First-principles data

Compound & Space group & System & Functional & Remark & Result \\
\hline
Zr2V3Pt(10-10) slab & P63/mmc, No. 194 & film thickness 13.2 Å & vdW-DF3-opt1 & doubtful: it includes the strain energy of another functional's geometry & surface energy per unit area 2.6 J/m² \\
Mg5VO6(0 1 0) slab & C2/m, No. 12 & film thickness 9.0 Å & r2SCAN+D3(BJ)-ATM & - & work function φ 3.3 eV \\
Ag2CdSnSSe3 & Cm, No. 8 & Cr on the Sn site (Cr_Sn), 1 out of 4 & DFT-PBEsol & - & theoretical occupied-unoccupied gap 0.000 eV \\
Mg6Y6PdPtAg2Al2 & P-6, No. 174 & - & LAK & - & DOS near EF (about ±0.4 eV) 0.647 states/eV per atom \\